DFT results

Crystal & Space group & Case & Theory & Remark & Result & experiment \\
\hline
ramsdellite TiO2 & Pnma & +2.4% biaxial strain in the (100) plane, other dimensions held & r2SCAN & - & lowest optical-branch frequency at the BZ center (negative for an imaginary mode) 46.51 cm^-1; orientationally averaged electronic relative permittivity ε$_{r}$,∞ 5.666; static refractive index n(0) averaged over directions 2.380 & unstrained TiO2 (phase not stated): refractive index = 2.71 (polymorph); unstrained TiO2 (rutile, P42/mnm): electronic permittivity = 7 \\
Ta$_{3}$W$_{2}$Ti & P4/mmm & - & HSE06 & doubtful: it includes the strain energy of another functional's geometry & heat of formation -0.02 eV per atom & - \\
Cu$_{3}$In$_{2}$ & C2/m & - & PET-OMAD-S (machine-learned potential) & doubtful: it relaxed to a cell whose proportions differ from the given one's by over 8% & bulk modulus K 79 GPa & - \\
Nb$_{2}$VW & Fm$\bar{3}$m & - & r2SCAN & - & mean atomic volume 16.3 Å3/atom & - \\
Ni$_{8}$LiCu$_{3}$ & P$\bar{3}$m1 & - & PET-OMat-S (machine-learned potential) & - & bulk modulus K 167 GPa & - \\
NaBC & P$\bar{6}$m2 & - & PBEsol+D3(BJ) & - & heat of formation -0.09 eV per atom & - \\
SrAl$_{2}$P$_{2}$ & P6$_{3}$/mmc & - & optPBE-vdW & - & electron effective mass 0.35 m0 & - \\
HfV$_{2}$Rh$_{9}$ & P$\bar{3}$m1 & +0.8% biaxial strain in the (0001) plane & HSE06 & - & calculated band gap 0.00 eV & - \\